bare Pt(111) surface, one impact of a neutral 6.8 eV Xe atom, polar angle of incidence 45°, impact parameters of 1.08 Å and 1.87 Å with respect to two first-layer Pt atoms, surface temperature 0 K, depth counted downward from the top host atom by r²SCAN molecular dynamics (remark: one trajectory, not a mean) -> instantaneous slab kinetic energy (t = 129.6 fs) 0.92 eV, instantaneous slab kinetic energy (t = 135.6 fs) 1.24 eV, instantaneous slab kinetic energy (t = 193.4 fs) 1.14 eV, instantaneous slab kinetic energy (t = 247.1 fs) 0.74 eV, instantaneous slab kinetic energy (t = 273.9 fs) 0.87 eV, instantaneous slab kinetic energy (t = 327.8 fs) 1.38 eV